DFT results

1. Hf2SnS4Se2 (P3m1): SevenNet-l3i5+D3(BJ) (machine-learned potential) shear modulus (VRH average) 22.46 GPa, Hill-averaged Young's modulus 56.46 GPa, elastic stiffness c11 119.5 GPa, elastic stiffness c12 37.49 GPa, elastic stiffness c13 14.63 GPa, elastic stiffness c33 38.20 GPa
2. La4RhAu2In (R-3m), at 4.5 GPa: r²SCAN cell length a 5.249 Å, c lattice constant 25.32 Å, volumetric mass density 9.627 g/cm3, mean nearest-neighbor separation 3.026 Å, minimum first-shell coordination distance d_min of La 2.829 Å, maximum distance from La to its first-shell neighbors 3.628 Å